Compound  Symmetry  System  Method  Remark  Result
[Bi(OH)3] dissolved in water  -  trigonal-pyramidal geometry, singlet state  ωB97M-V/SMD//B3LYP-D4 with no outer waters  -  highest occupied molecular orbital (HOMO) energy -10.243 eV; E_LUMO (possibly a diffuse state) 0.793 eV; solvation energy from a continuum solvent model -132.1 kJ/mol; magnitude of the dipole moment 7.88 D
gas-phase reaction [Mo(OEt)4]2 → 2 Mo(OEt)4  -  -  PBE0-D3(BJ)  not checked against measurements; a ground state's spin is unsure  ΔH_diss(298 K) 187.0 kJ/mol; reaction entropy ΔSr (298 K, 1 bar) 241 J/(mol K)
Ni(PF3)4(g) + SiH2I2(g) → NiSi(s) + 4 PF3(g) + 2 HI(g)  -  -  CCSD(T) with measured sublimation enthalpies and rev-vdW-DF2's formation energy of the solid  -  change in enthalpy on reaction, ΔH, at 298 K 1.85 eV
the aqueous cleavage of the Si-H bond of Si(GeH3)2F-H (a cluster model of SiGe) by HF2⁻  -  3 further explicit waters, etchant at 1 mol/L, associative path  B3LYP-D4/C-PCM  this method missed its lab check; B3LYP-D4 and ωB97M-V disagree, so the saddle may be misplaced  Gibbs energy change at 25 °C on going from the structure at the foot of the ωB97M-V barrier to the one at its top 90.0 kJ/mol
the aqueous oxidation of the Ge-Si bond of Ge(OSiH3)3-SiH3 (a cluster model of SiGe under its native oxide) by H2O2  -  3 further explicit waters, etchant at 1 mol/L, multistep oxidation  r²SCAN-D4/SMD//B3LYP-D4  this method missed its lab check; ωB97M-V's barriers for Ge and SiGe are far above those from measured etch rates  ΔG‡(25 °C, largest rise from reactants or any earlier minimum) 63.2 kJ/mol; log10 k (Eyring, per bond, k in s⁻¹, 25 °C, 1 M etchant) 1.7
O_i in a-Ga2O3  -  at a site where it rests at charge 0 as a peroxide ion, with O bonded to Ga at 1.93 Å, Ga at 1.95 Å, and O bonded to Ga at 1.93 Å  DD-PBE0  a learned potential made the glass; not checked against measurements, and a related check on crystals missed; a single hole may be bound too weakly; one site in one model  U_eff -0.40 eV
Ruddlesden-Popper-type Sr3Ti2O7 in which Ti is partly replaced by Al and Nb (1 and 1, respectively, per 2 formula units)  -  lowest arrangement found, stress-free, space group Amm2, the ideal Ruddlesden-Popper cell's axes a ≤ b  PBEsol on r²SCAN+rVV10 geometries  this method missed its lab check  electronic dielectric constant along a 5.01; optical dielectric constant along the b axis 5.01; c-axis electronic dielectric constant 4.77
tetragonal Ba3Ir4Ge16  I4/mmm  r²SCAN geometry  HSE06  -  a-axis ρ₀λ figure of merit in the constant-mean-free-path approximation 21.7 ×10⁻¹⁶ Ω m²; (ρ₀λ)_c, constant mean free path 29.4 ×10⁻¹⁶ Ω m²; resistivity scaling figure of merit ρλ (constant-λ approximation, from orientation-averaged σ) 23.7 ×10⁻¹⁶ Ω m²
cubic Co  Fm-3m  free-standing (100) slab, 0.69 nm thick,, at 300 K, for charge transport in the [001] direction in a slab of 4 atomic planes  RPBE on rescaled PBEsol geometries  not checked against measurements; a lower magnetic state may have been missed  ballistic-limit G/W (chemical potential shift Δμ = -0.2 eV) 12.7 G₀/nm; ballistic-limit G/W (chemical potential shift Δμ = -0.1 eV) 13.4 G₀/nm; ballistic-limit G/W (chemical potential shift Δμ = +0.1 eV) 13.7 G₀/nm; ballistic-limit G/W (chemical potential shift Δμ = +0.2 eV) 13.7 G₀/nm
amorphous phase of In-Ga-Zn-O with 1:1:4 cation stoichiometry  -  O atom (bonded to 1 In and 3 Zn; 2.84 Å from the defect) at interstitial H (charge -1; as H on metal; nearest metals Zn at 1.7 Å, Zn at 1.8 Å, Zn at 2.2 Å, Zn at 2.7 Å and Zn at 2.9 Å)  LAK on r²SCAN geometries  such values missed their lab check; a learned potential made the glass; usually not the lowest form at this charge  ¹⁷O C_Q -3.28 MHz
the reaction SiClN(CH3)2* → SiN(CH3)2* + Cl* on Si-terminated tetragonal MoSi2(112)  -  -  harmonic transition-state theory on r²SCAN+rVV10//rev-vdW-DF2  the same calculation in rev-vdW-DF2 missed its lab check on barriers  log10 of the forward rate constant in s⁻¹ at 200 °C 6.9; log10 of the forward rate constant in s⁻¹ at 300 °C 8.0; log10 of the forward rate constant in s⁻¹ at 400 °C 8.7; 300 °C reverse rate constant per site at unit coverages, log10(k/s⁻¹) 7.5
P21/c-HfO2  -  εxx = εyy = +1% referred to the polar phase's (001) plane, this phase's own lowest-energy orientation  PBEsol  not checked against measurements  energy above the polar Pca2_1 film -58.2 meV per formula unit
6-atom copper cluster on the (111) surface of silicon, each top Si atom capped by one H  -  most stable cluster geometry obtained, surface reaction not included  rev-vdW-DF2  the same calculation in r2SCAN+rVV10 missed its lab check; a larger cell may hold a lower, longer shape; rests on an intact structure that is metastable against reacting with the surface  formation energy per atom relative to the bulk metal 1.24 eV; average energy per atom needed to remove all atoms of the cluster from the surface to vacuum as free atoms 2.36 eV; binding energy relative to separate adsorbed clusters of 4 and 2 atoms (positive if bound) 1.77 eV; binding energy relative to separate adsorbed clusters of 3 and 3 atoms (positive if bound) 2.38 eV
amorphous Al2O3 film surface with an areal OH density of 7.2/nm²  -  reaction Mo(MeCp)(CO)2(NO) → Mo(MeCp)(CO)(NO)* + CO (Mo(MeCp)(CO)2(NO) = dicarbonyl(methylcyclopentadienyl)(nitrosyl)molybdenum), 1.11 nm² surface unit cell, gas-phase pressure of 10 Pa  transition-state theory on HSE06-D3(BJ)//r²SCAN+rVV10  r2SCAN+rVV10 missed its lab check on sticking probabilities; one patch of a glass that a learned potential made; the slab has a lower form  Arrhenius activation energy of the reaction from the adsorbed state at 250 °C 1.30 eV; log10 of the first-order rate constant for reaction of the adsorbed species, in s⁻¹, at 250 °C -0.6; log10 of the back-reaction rate constant in s⁻¹ at 250 °C 5.8; log10 of the reactive sticking coefficient at 250 °C -8.7
gas-phase reaction SiH3(NH2) → SiH2 + NH3  -  -  r²SCAN-D4//PBE0-D3(BJ)  not checked against measurements; the saddle lies below the separated products  single-step enthalpy barrier at 298 K 283.9 kJ/mol
a-InGaZnO4 obtained at a quenching rate of 270 K ps⁻¹  -  In atom (bonded to 6 O; 3.32 Å from the defect) at an O vacancy (charge +2; the missing O was bonded to 1 In and 2 Zn; nearest metals Zn at 1.9 Å, Zn at 2.3 Å, In at 2.4 Å, Zn at 3.3 Å and In at 3.3 Å)  LAK on r²SCAN geometries  such values missed their lab check, which had only other elements; a learned potential made the glass  ¹¹⁵In NMR quadrupolar coupling parameter C_Q 159 MHz